Computed values

HSE06 hybrid DFT gives hexagonal RbMgCl₃ (10-10) [P6₃/mmc] (terminated by 2 Cl, with RbMg₂Cl beneath, from the bulk band edges) a CBM depth below vacuum of 1.40 eV.
r²SCAN with HSE06 band edges gives the Co_Mg defect in high-temperature clinoenstatite (MgSiO₃) [C2/c] (Wyck. 4e, frac. coords [0, 0.1, 0.25]) (remark: further charges may be stable) a free-to-bound emission linewidth at 300 K (electron capture in charge state +1) of 0.71 eV.
r²SCAN+rVV10 predicts that VPS4 [P-1] has a formation energy per atom of -0.65 eV per atom.
r²SCAN with HSE06 band edges gives Ru on Nb's site in ferroelectric LiNbO3 [R3c] (remark: further charges may be stable) a number of unpaired electrons in the +3 charge state of 0.00, a number of unpaired electrons in the +2 charge state of 1, a number of unpaired electrons in the +1 charge state of 2, a number of unpaired electrons in the 0 charge state of 3, a number of unpaired electrons in the -1 charge state of 2 and a number of unpaired electrons in the -2 charge state of 1.